Simulation summary

- Rb12Cu4ZnNb6Te24 (C2): r²SCAN+rVV10 crystal density 4.75 g/cm3, energy relative to the most stable decomposition products 37 meV atom⁻¹, E_coh 3.50 eV per atom, D(E_F) 0.22 per eV per atom
- BaSnSi5N8 (Cm): hybrid DFT (HSE06) computed lowest direct bandgap 4.81 eV, computed band gap including spin-orbit coupling 4.60 eV, crystal density 4.34 g/cm3, energy relative to the most stable decomposition products 77 meV atom⁻¹
- Zr3O3N2 (C2/c), (111) surface: DFT (r2SCAN) γ_surf 1.09 J m⁻²
- W3B (Cmcm): DFT (r2SCAN) ΔE_f -0.12 eV per atom
- Be4PoTe3 (I-42m): r²SCAN+rVV10 total magnetic moment per atom 0.00 Bohr magnetons per atom
- InNbBO3N (P3): DFT (r2SCAN) volume per atom 16.5 Å³ per atom
- LiTi2Ta2N5 (R-3m): DFT (r2SCAN) total magnetic moment per atom 0.00 Bohr magnetons per atom
- YAgPd6O8 (Pm-3): DFT (r2SCAN) crystal density 8.30 g/cm3, energy relative to the most stable decomposition products 18 meV atom⁻¹, E_coh 4.46 eV per atom
- Sm2SiO4(SeO4) (P-1), (1-10) slab: r²SCAN+rVV10 (remark: 4f levels left out) VBM depth below vacuum 6.89 eV
- CaY2HfSe6 (C2/m): r²SCAN+rVV10 total magnetic moment per atom 0.00 Bohr magnetons per atom
- Al2GeSe4 (R-3m): HSE06+D3 volume per atom 23.7 Å³ per atom
- Cu2S (P43212): hybrid DFT (HSE06) computed lowest direct bandgap 1.94 eV [measured: Cu2S (γ): smallest direct gap = 1.83 eV (film, 300 K, transmission and reflection)]